Calculated properties

We ran r²SCAN on HSE06 geometries on S on N's site next to S on N's site in wurtzite AlN in P63mc (charge -1, spin 1/2, about Cs symmetry, nucleus: N with 4 Al at 1.83 to 1.89 Å, 1.89 Å from the atom with the most spin, mean of 2 alike) (remark: in a test radical the isotropic part was over 25% off the all-electron value) and found that its a_iso(¹⁴N) is 40.1 MHz and its dipolar hyperfine coupling T of ¹⁴N (A∥ = A_iso + 2T) is 2.01 MHz.
When vanadium (V, which isn't a vacancy) on B's site in BN in F-43m (charge -1, spin 3/2, about C3v symmetry, nucleus: N with 4 B at 1.56 to 1.59 Å, 3.01 Å from the atom with the most spin, mean of 3 alike) is calculated with PBEsol on HSE06 geometries, the a_iso(¹⁴N) is 3.71 MHz, the dipolar hyperfine coupling T of ¹⁴N (A∥ = A_iso + 2T) is 0.17 MHz, the ¹⁴N quadrupole coupling constant e²qQ/h is 0.24 MHz and the N↑ − N↓ in the atom's Voronoi cell is 0.006 electrons.